DFT results

| crystal | system | theory | remark | free-energy change ΔG from reactants to products at 25 °C [kJ mol⁻¹] |
|---|---|---|---|---|
| process HCl + SiH2(SiH3)2 → SiH2Cl(SiH3) + SiH4 in the aqueous phase | 1 molar in pure water, molecules treated as undissociated, explicit solvent omitted | ωB97M-V/C-PCM//B3LYP-D4 | checked against only a few measurements | -81.5 |